DFT results

compound  space group  case  method  result  measured
hafnium zirconium chloride (HfZrCl$_8$)  P1, No. 1  -  PBE+D3(BJ)  length of lattice vector a 6.193 Å; b 6.318 Å; length of lattice vector c 7.395 Å  -
Ga$_3$As$_2$P  I-4m2, No. 119  -  r2SCAN  length of lattice vector a 3.955 Å; length of lattice vector c 16.79 Å  -
GaBAsSb  R3m, No. 160  -  LDA  length of lattice vector a 3.808 Å; length of lattice vector c 18.92 Å  -
Au-Cu-Bi compound AuCu$_2$Bi$_3$  P-3m1, No. 164  Li$_\text{Cu}$ (next to 2 Au and 6 Bi), dopant: Li, 8.33%  PBEsol  length of lattice vector a 4.426 Å; length of lattice vector c 15.72 Å; doped-site bond distance d$_{avg}$, averaged over the 8 nearest neighbours 2.824 Å; volumetric strain based on volume per atom 0.200 %  -
lanthanum scandium oxide (La$_3$ScO$_6$)  Amm2, No. 38  F$_\text{O}$ (next to 5 La, 2 O and 1 Sc), dopant: F, 16.7%  r2SCAN  length of lattice vector a 3.837 Å; b 9.701 Å; length of lattice vector c 8.673 Å; doped-site bond distance d$_{avg}$, averaged over the 8 nearest neighbours 2.730 Å; volumetric strain based on volume per atom 2.858 %  -
gallium aluminum phosphide (Ga$_7$AlP$_8$)  P-4m2, No. 115  C$_\text{P}$ (site 4 of 4), dopant: C, 12.5%  PBEsol  length of lattice vector a 3.781 Å; length of lattice vector c 21.16 Å; doped-site bond distance d$_{avg}$, averaged over the 4 nearest neighbours 2.072 Å; volumetric strain based on volume per atom -6.197 %  -
baddeleyite-type titania  P2$_1$/c, No. 14  -  PBE  length of lattice vector a 4.855 Å; b 4.905 Å; length of lattice vector c 5.105 Å; D$_{calc}$ 4.434 g/cm3; average nearest-neighbor distance ⟨d$_{NN}$⟩ 1.907 Å; lattice angle β of the conventional cell 100.3 deg  density = 4.72 g/cm³ (akaogiite)
Ga3Al2Sb5  Cm  Mg substituting for Ga (site 1 of 3), 16.7% Mg  r2SCAN  length of lattice vector a 14.47 Å; b 4.366 Å; length of lattice vector c 10.72 Å; doped-site bond distance d$_{avg}$, averaged over the 4 nearest neighbours 2.765 Å; volumetric strain based on volume per atom 1.395 %  -
titanium molybdenum nitride (TiMo$_7$N$_8$)  P3m1, No. 156  -  r2SCAN  length of lattice vector a 5.742 Å; length of lattice vector c 5.599 Å  -
In$_2$PSb  R-3m, No. 166  -  PBE  length of lattice vector a 4.002 Å; length of lattice vector c 21.68 Å; D$_{calc}$ 6.335 g/cm3; average nearest-neighbor distance ⟨d$_{NN}$⟩ 2.855 Å; shortest nearest-neighbor distance 2.770 Å  -
cobalt nickel silicide (Co$_3$NiSi$_8$)  Pmmm, No. 47  Fe$_\text{Co}$ (site 2 of 2), substitution level 1/6  LDA  length of lattice vector a 3.737 Å; b 5.310 Å; length of lattice vector c 7.500 Å; doped-site bond distance d$_{avg}$, averaged over the 8 nearest neighbours 2.282 Å; volumetric strain based on volume per atom 0.215 %  -
In5GaN6  P31m  Pb substituting for In (site 2 of 2), 1 in 15  r2SCAN  length of lattice vector a 6.063 Å; length of lattice vector c 5.650 Å; doped-site bond distance d$_{avg}$, averaged over the 4 nearest neighbours 2.269 Å; volumetric strain based on volume per atom 1.277 %  -